First-principles data

C11b WSi2 with Cu substituted on Si sites at the (112)[1-10] symmetric tilt grain boundary, substituting for Si 2.8 Å from the boundary plane, one solute atom per 0.82 nm²; r2SCAN meta-GGA (remark: not checked against measurements); energy of the segregated solute minus that of the solute on a substitutional site in bulk WSi2: -0.09 eV